Task: estimate the DFT-r2SCAN result for the W_{Nb} defect in VTa2NbC4 (R-3m, #166) (1/4 substitution).
Answer: DOS near E_F (about ±0.4 eV) 0.370 states/eV per atom

Q: What does r²SCAN+D3(BJ) give for Nb4AgSnC2 (P-6m2)?
A: The DOS near E_F (about ±0.4 eV) is 0.512 states/eV per atom.

Task: estimate the DFT-r2SCAN result for the Rh_{Co} defect in CoCuF6 (R-3, #148) (1/4 substitution) (remark: doubtful: the cells may differ in a second way, such as a distortion that only some of them made, so their differences needn't come from the stated change).
Answer: DOS near E_F (about ±0.4 eV) 0.250 states/eV per atom and near-E_F spin polarization -83.39 %

Task: estimate the mBEEF result for a neutral Te vacancy in Sc2TeS (R3m) (28-atom cell) (remark: doubtful: the average over energy may be far from the value at the Fermi level itself, and can even change the other way).
Answer: DOS near E_F (about ±0.4 eV) 0.469 states/eV per atom

Q: What does DFT-r2SCAN give for the Mg_{In} defect (site 1 of 4) in CaY2In9 (P4/mmm, #123) (1/18 substitution)?
A: The DOS near E_F (about ±0.4 eV) is 0.401 states/eV per atom.

Task: estimate the WC result for Co8Ni (I4/mmm, #139).
Answer: DOS near E_F (about ±0.4 eV) 1.160 states/eV per atom, near-E_F spin polarization -66.51 % and maximum local spin moment 1.712 μB

Q: What does DFT-r2SCAN give for Ta2CrPd9 (P4/mmm, #123)?
A: The DOS near E_F (about ±0.4 eV) is 0.387 states/eV per atom, the near-E_F spin polarization is 40.19 % and the maximum local spin moment is 3.825 μB.

Q: What does optB88-vdW give for the neutral Vac_{Ca} defect (next to 7 Au, 4 Ca and 5 Si) in Ca4Au5Si3 (Cm, #8) (supercell of 36 atoms) (remark: doubtful: the average over energy may be far from the value at the Fermi level itself, and can even change the other way)?
A: The DOS near E_F (about ±0.4 eV) is 0.364 states/eV per atom.

Task: estimate the rVV10 result for the N_{S} defect (site 2 of 4) in Zr2TiSnS8 (P2/m, #10) (1/16 substitution).
Answer: DOS near E_F (about ±0.4 eV) 0.302 states/eV per atom

Q: What does r²SCAN+SOC give for Hf3Zr9Mo3C14F (Cm, #8)?
A: The DOS near E_F (about ±0.4 eV) is 0.257 states/eV per atom.

Q: What does DFT-PBEsol give for Ca2CdAuZn4 (Pm)?
A: The DOS near E_F (about ±0.4 eV) is 0.519 states/eV per atom and the ΔE_mix vs. Cmcm CaAuZn2 and Cmcm CaCdZn2 is 13.17 meV atom⁻¹.

Task: estimate the DFT-r2SCAN result for the neutral Ti_{Sn} defect in Ti3Sn (Pm-3n, #223) (supercell of 32 atoms).
Answer: DOS near E_F (about ±0.4 eV) 1.369 states/eV per atom